Simulation summary

| Crystal | Symmetry | Theory | Result |
|---|---|---|---|
| CoC8O4F4·4H2O | P-1 | r2SCAN+U+rVV10 | minimum hydrogen–oxygen bond distance d_min 0.97 angstrom; minimum carbon–oxygen bond distance d_min 1.25 angstrom; minimum carbon–fluorine bond distance d_min 1.33 angstrom; nearest-neighbour C–C distance 1.38 angstrom; minimum cobalt–oxygen bond distance d_min 2.07 angstrom |
| sodium copper selenide (NaCu6Se4) | R-3m, no. 166 | r2SCAN | minimum copper–selenium bond distance d_min 2.38 angstrom; minimum sodium–selenium bond distance d_min 3.00 angstrom |
| Fe-Zn compound FeZn | Pmma, no. 51 | r2SCAN | nearest-neighbour Fe–Fe distance 2.50 angstrom; nearest-neighbour Zn–Zn distance 2.57 angstrom |
| Zn2Sc6ON | Fm-3m, no. 225 | r2SCAN | minimum scandium–nitrogen bond distance d_min 2.17 angstrom; minimum scandium–oxygen bond distance d_min 2.20 angstrom; minimum scandium–zinc bond distance d_min 3.09 angstrom |
| CsBS3O11 | P21/c, no. 14 | r2SCAN | minimum sulfur–oxygen bond distance d_min 1.42 angstrom; minimum boron–oxygen bond distance d_min 1.45 angstrom; minimum cesium–oxygen bond distance d_min 3.10 angstrom |
| Zr-V-Ga compound ZrV2Ga4 | I4/mmm, no. 139 | r2SCAN | nearest-neighbour Ga–Ga distance 2.54 angstrom; nearest-neighbour V–V distance 2.61 angstrom; minimum zirconium–gallium bond distance d_min 2.77 angstrom |
| LiPa2Pt3 | C2/m | r2SCAN | minimum lithium–platinum bond distance d_min 2.64 angstrom; minimum protactinium–platinum bond distance d_min 2.87 angstrom |
| Tl2ZnV3F12 | C2/m | r2SCAN+U | minimum vanadium–fluorine bond distance d_min 1.91 angstrom; minimum zinc–fluorine bond distance d_min 2.00 angstrom; minimum thallium–fluorine bond distance d_min 2.77 angstrom |
| francium neptunium oxide (Fr2NpO3) | Cmc21, no. 36 | r2SCAN+rVV10 | minimum neptunium–oxygen bond distance d_min 2.03 angstrom; minimum francium–oxygen bond distance d_min 3.03 angstrom |
| Rb3Ag2CaBr9 | P-3m1 | r2SCAN+rVV10 | minimum silver–bromine bond distance d_min 2.66 angstrom; minimum calcium–bromine bond distance d_min 2.80 angstrom; minimum rubidium–bromine bond distance d_min 3.81 angstrom |
| CsLi2TcBr8 | P-1 | r2SCAN+rVV10 | minimum technetium–bromine bond distance d_min 2.48 angstrom; minimum lithium–bromine bond distance d_min 2.60 angstrom; minimum cesium–bromine bond distance d_min 3.50 angstrom |
| chromium aluminum silicide (Cr4AlSi) | P4/mmm, no. 123 | r2SCAN | nearest-neighbour Cr–Cr distance 2.50 angstrom; minimum chromium–silicon bond distance d_min 2.51 angstrom; minimum chromium–aluminum bond distance d_min 2.61 angstrom |
| lanthanum zinc germanide (La5Zn4Ge) | P4/mmm, no. 123 | r2SCAN | minimum lanthanum–germanium bond distance d_min 3.15 angstrom; minimum lanthanum–zinc bond distance d_min 3.23 angstrom |
| C11H14N2O5 | P-1, no. 2 | r2SCAN+rVV10 | minimum hydrogen–oxygen bond distance d_min 1.00 angstrom; minimum hydrogen–nitrogen bond distance d_min 1.02 angstrom; minimum carbon–hydrogen bond distance d_min 1.08 angstrom; minimum oxygen–nitrogen bond distance d_min 1.22 angstrom; minimum carbon–oxygen bond distance d_min 1.35 angstrom; nearest-neighbour C–C distance 1.39 angstrom |
| Li2TcF6 | P-31m | r2SCAN | minimum technetium–fluorine bond distance d_min 1.95 angstrom; minimum lithium–fluorine bond distance d_min 2.00 angstrom |
| AuSbS2 | R-3m, no. 166 | r2SCAN+rVV10 | minimum gold–sulfur bond distance d_min 2.26 angstrom; minimum antimony–sulfur bond distance d_min 2.74 angstrom |
| Sr-Rh-Ag compound Sr5RhAg2 | C2/c, no. 15 | r2SCAN | minimum strontium–rhodium bond distance d_min 2.95 angstrom; minimum strontium–silver bond distance d_min 3.23 angstrom |
| CsMo2O11P2 | P21/c, no. 14 | r2SCAN+U | minimum phosphorus–oxygen bond distance d_min 1.50 angstrom; minimum molybdenum–oxygen bond distance d_min 1.68 angstrom; minimum cesium–oxygen bond distance d_min 3.05 angstrom |
| Tl3Bi2Cl9 | P321 | r2SCAN+rVV10 | minimum bismuth–chlorine bond distance d_min 2.59 angstrom; minimum thallium–chlorine bond distance d_min 3.13 angstrom |
| niobium iron germanide (Nb4FeGe) | P4/mcc, no. 124 | r2SCAN | nearest-neighbour Fe–Fe distance 2.52 angstrom; nearest-neighbour Ge–Ge distance 2.52 angstrom; minimum niobium–iron bond distance d_min 2.61 angstrom |
| cubic double perovskite strontium aluminum niobate | - | r2SCAN | minimum aluminum–oxygen bond distance d_min 1.91 angstrom; minimum niobium–oxygen bond distance d_min 1.98 angstrom; minimum strontium–oxygen bond distance d_min 2.75 angstrom |
| Na3Tl5 | I4/mmm | r2SCAN | nearest-neighbour Na–Na distance 3.38 angstrom; minimum sodium–thallium bond distance d_min 3.38 angstrom; nearest-neighbour Tl–Tl distance 3.38 angstrom |
| rubidium thallium technetium chloride (RbTlTcCl6) | P-31c, no. 163 | r2SCAN+rVV10 | minimum technetium–chlorine bond distance d_min 2.36 angstrom; minimum thallium–chlorine bond distance d_min 3.17 angstrom; minimum rubidium–chlorine bond distance d_min 3.28 angstrom |
| sodium barium bismuth arsenide (Na3Ba3BiAs2) | P-62m, no. 189 | r2SCAN+rVV10 | minimum sodium–arsenic bond distance d_min 3.13 angstrom; minimum sodium–bismuth bond distance d_min 3.20 angstrom; minimum barium–arsenic bond distance d_min 3.45 angstrom |
| erbium cobalt boride (ErCo4B) | P6/mmm, no. 191 | r2SCAN | minimum cobalt–boron bond distance d_min 2.04 angstrom; nearest-neighbour Co–Co distance 2.41 angstrom; minimum erbium–boron bond distance d_min 2.88 angstrom; minimum erbium–cobalt bond distance d_min 2.88 angstrom |
| alpha-palladium(II) chloride | Pnnm, no. 58 | r2SCAN+rVV10 | minimum palladium–chlorine bond distance d_min 2.32 angstrom |
| Pd-Pt-Cu compound PdPt9Cu2 | P4/mmm, no. 123 | r2SCAN | minimum platinum–copper bond distance d_min 2.72 angstrom; nearest-neighbour Pt–Pt distance 2.73 angstrom; minimum palladium–platinum bond distance d_min 2.74 angstrom |
| Sc2ZrPd3 | P4/mmm | r2SCAN | minimum scandium–palladium bond distance d_min 2.80 angstrom; minimum zirconium–palladium bond distance d_min 2.95 angstrom |
| Ba-Rh-Au compound Ba8RhAu4 | R-3m, no. 166 | r2SCAN | minimum barium–rhodium bond distance d_min 3.14 angstrom; minimum barium–gold bond distance d_min 3.24 angstrom |
| Sc4NSe2S | P2/m, no. 10 | r2SCAN | minimum scandium–nitrogen bond distance d_min 2.26 angstrom; minimum scandium–sulfur bond distance d_min 2.54 angstrom; minimum scandium–selenium bond distance d_min 2.67 angstrom |
| cobalt beryllium silicide (Co6Be5Si) | Cmmm, no. 65 | r2SCAN | minimum cobalt–beryllium bond distance d_min 2.22 angstrom; minimum cobalt–silicon bond distance d_min 2.27 angstrom |
| Sr6As2PS | P21/c, no. 14 | r2SCAN+rVV10 | minimum strontium–phosphorus bond distance d_min 2.93 angstrom; minimum strontium–sulfur bond distance d_min 2.94 angstrom; minimum strontium–arsenic bond distance d_min 3.15 angstrom |